First-principles data

DFT (PBEsol) predicts that the band of the Si-H stretch of SiH bonded to three Si (one mode per cell) at the reacting site after the step SiH3* → SiH* + H2(g) (at two bonded surface atoms (Ge-SiH3 and Ge-H)) on otherwise hydrogen-terminated Si(110) surface (1.3 nm² cell) (remark: the product may have lower forms) has a harmonic wavenumber of 2091 cm-1.

transition-state theory on rev-vdW-DF2//r2SCAN+rVV10 gives the reaction SiMe2(tBu)(NMe2) → C8H20NSi* + H* (by C-H scission; SiMe2(tBu)(NMe2) = (tert-butyl)(dimethylamino)dimethylsilane) on clean (0001) surface of ruthenium (1.01 nm² cell, gas at 10 Pa) (remark: this method missed its lab check on sticking probabilities; assumes that the H is carried off) a log10 of the net rate per site in s⁻¹, ignoring competing reactions (150 °C) of 4.3, a log10 of the net rate per site in s⁻¹, ignoring competing reactions (250 °C) of 3.6, a log10 of the net rate per site in s⁻¹, ignoring competing reactions (350 °C) of 2.6 and a log10 of the net rate per site in s⁻¹, ignoring competing reactions (450 °C) of 1.8.

rev-vdW-DF2//r2SCAN+rVV10 gives the reaction [C5H4N]* + Ru(EtCp)2 → EtCp* + [C5H4N]Ru(EtCp)* (Ru(EtCp)2 = bis(ethylcyclopentadienyl)ruthenium) at a full inhibitor layer of pyridine (bound by pyridine → C5H4N* + ½ H2; 4.7 per nm²), less one molecule per cell, on clean (110) surface of tungsten (1.48 nm² cell) (remark: not checked against measurements; from a constrained structure, not a true saddle) a transition-state energy (relative to the separated reactants) of 2.68 eV and an activation barrier (from the adsorbed state) of 3.77 eV.

HSE06 on r2SCAN geometries gives an H atom (neighbours In at 1.83 Å (which has 5 O), In at 2.11 Å (5 O); nearest O at 2.63 and 2.73 Å) at an O vacancy holding one H (charge -1; as H on metal; the missing O was bonded to 3 In; nearest metals In at 2.0 Å, In at 2.2 Å, In at 2.3 Å, Ga at 3.2 Å and Zn at 3.6 Å) in amorphous InGaZnO4 of low density (4.75 g/cm³) (remark: such values missed their lab check, which had only other elements; a learned potential made the glass; it may ionize in a larger cell; metals trap two of the electrons, and in HSE06 such forms are almost never as stable as charge +1) a quadrupole coupling C_Q of ²H of 0.047 MHz and a field-gradient asymmetry η of 0.16.

HISS predicts that interstitial Mo in monoclinic HfO2 in P21/c (net spin 2 μB at charge +4 and 1 μB at charge +3) (remark: the spin is unsure; an unsure charge correction; such values missed their lab check) has a vertical emission energy if radiative (electron capture at charge +4) of 3.21 eV and a vertical photoionization energy (electron release from charge +3) of 5.05 eV.

RPA+rSE@PBEsol//r2SCAN+rVV10 predicts that α-quartz SiO2(0001) (9.7 geminal silanols per nm²) with adsorbed RuO4 (coverage 0.70 per nm², intact) (remark: not checked against measurements) has an adsorption energy (negative if bound) of -0.37 eV.

r2SCAN+rVV10 predicts that Y- and Nb-codoped o-ZrO2 (Pca2₁), Y at 3.12% and Nb at 3.12% of the cation sublattice (stress-free, one quasi-random Zr30YNbO64 cell) has a mean static permittivity (at fixed strain) of 25.5, a static permittivity along the long axis a (at fixed strain) of 21.8, a static permittivity along b (at fixed strain) of 27.4 and a static permittivity along the polar axis c (at fixed strain) of 27.3.

r2SCAN+rVV10 gives an SnS-type monolayer of SnS (at -2% strain along the armchair axis with the other axis held, relaxed from a polar start) (remark: not checked against measurements) a lattice constant along the armchair axis of 4.249 Å, a lattice constant along the zigzag axis of 3.965 Å, a thickness between its outer atomic planes of 3.00 Å, a polar displacement of the metals along the armchair axis of 0.377 Å, an in-plane 2D polarization of 315 pC/m and an effective charge of a metal atom over its polar displacement of 4.4 e.